{"compound": "WMoGe₂Si₂", "space_group": "P4/mmm, #123", "system": "(110) face, slab thickness = 6.9 Å", "method": "HSE12s+SOC", "mean density of states in a window of roughly ±0.2 eV centred on EF [states/eV per atom]": 0.607}
{"compound": "Pd₇SnP₂", "space_group": "Fmmm, #69", "system": "(110) face, slab thickness = 7.9 Å", "method": "DFT-HSE06", "mean density of states in a window of roughly ±0.2 eV centred on EF [states/eV per atom]": 0.307}
{"compound": "NiSeS", "space_group": "P213", "system": "(001) surface, 11.3 Å film", "method": "DFT-PBEsol", "mean density of states in a window of roughly ±0.2 eV centred on EF [states/eV per atom]": 0.642}
{"compound": "Ti₅Se₄", "space_group": "I4/m, #87", "system": "(110) face, slab thickness = 6.8 Å", "method": "DFT-PBEsol", "mean density of states in a window of roughly ±0.2 eV centred on EF [states/eV per atom]": 0.531}
{"compound": "IrRh₃", "space_group": "I4/mmm, #139", "system": "(100) face, slab thickness = 5.7 Å", "method": "DFT-HSE06", "mean density of states in a window of roughly ±0.2 eV centred on EF [states/eV per atom]": 1.022}
{"compound": "TaVSi", "space_group": "P4/nmm", "system": "(100) surface, 5.3 Å film", "method": "MS0", "mean density of states in a window of roughly ±0.2 eV centred on EF [states/eV per atom]": 0.757}
{"compound": "RhPt₃", "space_group": "P4/mmm, #123", "system": "(110) face, slab thickness = 3.9 Å", "method": "DFT-PBEsol", "mean density of states in a window of roughly ±0.2 eV centred on EF [states/eV per atom]": 1.582}
{"compound": "Zr₂Ge", "space_group": "I4/mmm, #139", "system": "(100) face, slab thickness = 3.9 Å", "method": "DFT-PBEsol", "mean density of states in a window of roughly ±0.2 eV centred on EF [states/eV per atom]": 1.390}
{"compound": "SrCuMnGe₂", "space_group": "I4̄m2, #119", "system": "(100) face, slab thickness = 6.3 Å", "method": "DFT-r2SCAN", "mean density of states in a window of roughly ±0.2 eV centred on EF [states/eV per atom]": 0.442, "maximum spin magnetic moment on a single atom [Bohr magnetons]": 3.858}
{"compound": "Ag₅Se₂S", "space_group": "Imm2, #44", "system": "(100) face, slab thickness = 4.4 Å", "method": "DFT-HSE06", "remark": "doubtful", "mean density of states in a window of roughly ±0.2 eV centred on EF [states/eV per atom]": 0.250}
{"compound": "Ca₃PtGa₃Sn₂", "space_group": "P6̄2m, #189", "method": "v2-sregTM", "mean density of states in a window of roughly ±0.2 eV centred on EF [states/eV per atom]": 0.309}
{"compound": "Mg₄GaSn₅", "space_group": "P4/mmm, #123", "system": "(101) face, slab thickness = 9.9 Å", "method": "DFT-PBEsol", "remark": "doubtful", "mean density of states in a window of roughly ±0.2 eV centred on EF [states/eV per atom]": 0.489}